[La(C6H4O2)2(H2O)5]⁻ anion in water, capped square antiprismatic, singlet, ligand bound by 4 phenolic O; ligand, in any protonation state: catecholate by B3LYP-D4/C-PCM with 12 explicit outer waters -> mean La–O(phenolic) bond length 2.566 angstrom, mean bond length ⟨La–Ow⟩ 2.760 angstrom, H-bond count with outer waters (solute as donor) 8, number of hydrogen bonds accepted from outer-sphere water molecules 10